DFT results

formula & case & functional & remark & diffusion activation energy [eV] \\
\hline
additional Cl atom in a-W$_4$N & in one cell, at the highest saddle of the easiest endless path, with nearby atoms W 2.33, W 2.39, W 2.47, W 2.52, N 2.60, W 2.71, W 2.97 Å away, without zero-point energy & PBEsol on rescaled r²SCAN geometries & not checked against measurements; a most stable site has a host atom moved to another place, and a lower one may have been missed; an unconverged hop may be higher; for H in metallic glasses such barriers are mostly above the measured ones; a learned potential made the glass & 3.15 \\
an extra S atom in amorphous Ti42Si8N50 & in one cell, at the highest saddle of the easiest endless path, with nearby atoms Ti 2.15, Ti 2.33, Ti 2.52 Å away, without zero-point energy & RPBE on rescaled r²SCAN geometries & not checked against measurements; a site's energy may be too low, if the glass itself settled; a most stable site has a host atom moved to another place, and a lower one may have been missed; for H in metallic glasses such barriers are mostly above the measured ones; a learned potential made the glass & 3.00 \\
additional O atom in a-Zr$_{41}$Si$_{11}$N$_{48}$ & single supercell, highest TS on the easiest percolation path, d(Zr) = 2.01, 2.04, 2.14 Å, w/o ZPE & r²SCAN & not checked against measurements; the glass itself settled at a site, which makes this unsure; a most stable site has a host atom moved to another place, and a lower one may have been missed; for H in metallic glasses such barriers are mostly above the measured ones; a learned potential made the glass & 2.92 \\
an extra He atom in amorphous Ti42Si8N50 & in one cell, at the highest saddle of the easiest endless path, with nearby atoms Ti 1.96, N 2.17, N 2.25 Å away, without zero-point energy & PBEsol on rescaled r²SCAN geometries & not checked against measurements; a cell of the glass isn't fully settled; the settled glass's own saddles weren't calculated, which makes the barrier unsure; a most stable site has a host atom moved to another place, and a lower one may have been missed; for H in metallic glasses such barriers are mostly above the measured ones; a learned potential made the glass & 1.44 \\
additional Br atom in a-Ti$_{37}$Al$_{27}$C$_{36}$ & in one cell, at the highest saddle of the easiest endless path, with nearby atoms Al 2.35, Ti 2.44, Al 2.60, Ti 2.64, Al 2.69 Å away, without zero-point energy & PBEsol on rescaled r²SCAN geometries & not checked against measurements; a most stable site has a host atom moved to another place, and a lower one may have been missed; for H in metallic glasses such barriers are mostly above the measured ones; a learned potential made the glass & 4.20 \\
an extra S atom in amorphous MoN & mean over cells, without zero-point energy & PBEsol on rescaled r²SCAN geometries & not checked against measurements; a most stable site has a host atom moved to another place, and a lower one may have been missed; an unconverged hop may be higher; leaves out a cell with no converged saddle; for H in metallic glasses such barriers are mostly above the measured ones; a learned potential made the glass & 3.53 \\
an extra Br atom in amorphous Ta36Si14N50 & mean over cells, without zero-point energy & r²SCAN & not checked against measurements; a most stable site has a host atom moved to another place, and a lower one may have been missed; one hop may have a higher saddle; an unconverged hop may be higher; leaves out a cell with no converged saddle; for H in metallic glasses such barriers are mostly above the measured ones; a learned potential made the glass & 4.64 \\
an extra Br atom in amorphous Ti42Si8N50 & mean over cells, without zero-point energy & PBEsol on rescaled r²SCAN geometries & not checked against measurements; the glass itself settled at a site, which makes this unsure; a most stable site has a host atom moved to another place, and a lower one may have been missed; an unconverged hop may be higher; leaves out a cell with no converged saddle; for H in metallic glasses such barriers are mostly above the measured ones; a learned potential made the glass & 4.47 \\